Simulation summary

Calculations on hafnium tin boride (Hf2SnB) in P63/mmc with DFT-r2SCAN yield a theoretical density of 10.84 g/cm3, a cohesive energy (E_coh) of 6.18 eV per atom and a DOS at EF of 0.249 per eV per atom.

Measurements on CuGa2O4 (spinel, Fd-3m) find a density of 6.17 g/cm³ (X-ray density). With r2SCAN+rVV10, we obtain for CuGa2O4 in I41/amd a theoretical density of 6.26 g/cm3 and a cohesive energy (E_coh) of 4.78 eV per atom.

Calculations on zirconium titanium silicide (Zr48TiSi15) in P1 with DFT-r2SCAN yield a theoretical density of 6.05 g/cm3, an energy relative to competing phases of 39 meV/atom, a cohesive energy (E_coh) of 5.98 eV per atom and a DOS at EF of 0.95 per eV per atom.

Calculations on LiInO2 in I41/amd with DFT-r2SCAN yield a theoretical density of 5.85 g/cm3, an energy relative to competing phases of -44 meV/atom and a cohesive energy (E_coh) of 4.35 eV per atom.

Experiment gives KSCN (Pbcm) a density of 1.886 g/cm³ (printed as relative density). Calculations on potassium thiocyanate (KSCN) in Pbcm with DFT-r2SCAN yield a theoretical density of 1.92 g/cm3, an energy relative to competing phases of 34 meV/atom and a cohesive energy (E_coh) of 4.58 eV per atom.

Calculations on tantalum nickel phosphide (TaNiP) in Pnma with DFT-r2SCAN yield a theoretical density of 11.77 g/cm3, an energy relative to competing phases of 1 meV/atom, a cohesive energy (E_coh) of 6.11 eV per atom and a DOS at EF of 0.13 per eV per atom.

Measurements on ZnS (P63mc) find a density of 4.09 g/cm³ (wurtzite 2H, X-ray density). Measurements on ZnS (β, F-43m) find a cohesive energy of 3.17 eV per atom (298 K). Calculations on 2H-zinc sulfide with r2SCAN+rVV10 yield a theoretical density of 4.18 g/cm3, an energy relative to competing phases of -568 meV/atom and a cohesive energy (E_coh) of 3.35 eV per atom.

With DFT-r2SCAN, we obtain for La2InN in P63/mmc a theoretical density of 6.56 g/cm3, an energy relative to competing phases of 165 meV/atom, a cohesive energy (E_coh) of 4.71 eV per atom and a DOS at EF of 0.59 per eV per atom.

With DFT-r2SCAN, we obtain for Co2AlO4 in Imma a theoretical density of 5.28 g/cm3, an energy relative to competing phases of 0 meV/atom and a cohesive energy (E_coh) of 5.51 eV per atom.

Calculations on Na2ZrI6 in R-3 with r2SCAN+rVV10 yield a theoretical density of 4.41 g/cm3, an energy relative to competing phases of -3 meV/atom and a cohesive energy (E_coh) of 3.13 eV per atom.

Calculations on calcium palladium arsenide (Ca2Pd9As3) in C2/c with revTPSS yield a theoretical density of 9.13 g/cm3 and a DOS at EF of 0.51 per eV per atom.

Calculations on strontium tin arsenide (Sr14Sn3As12) in R3 with r2SCAN+rVV10 yield a theoretical density of 4.85 g/cm3, an energy relative to competing phases of -23 meV/atom and a cohesive energy (E_coh) of 3.80 eV per atom.

With r2SCAN+rVV10, we obtain for Ga5As3Te3 in Pmm2 a theoretical density of 5.50 g/cm3, an energy relative to competing phases of 17 meV/atom and a cohesive energy (E_coh) of 3.28 eV per atom.

Calculations on Ba2LaPd9 in R-3m with DFT-r2SCAN yield a theoretical density of 9.52 g/cm3, an energy relative to competing phases of 19 meV/atom, a cohesive energy (E_coh) of 4.34 eV per atom and a DOS at EF of 0.45 per eV per atom.

Calculations on Mg3CdS4 in P-4m2 with r2SCAN+rVV10 yield a theoretical density of 2.82 g/cm3, an energy relative to competing phases of 45 meV/atom and a cohesive energy (E_coh) of 3.81 eV per atom.

With DFT-r2SCAN, we obtain for Hf35Cu in P-6m2 (no spin) a theoretical density of 13.20 g/cm3, a cohesive energy (E_coh) of 6.27 eV per atom and a DOS at EF of 0.666 per eV per atom.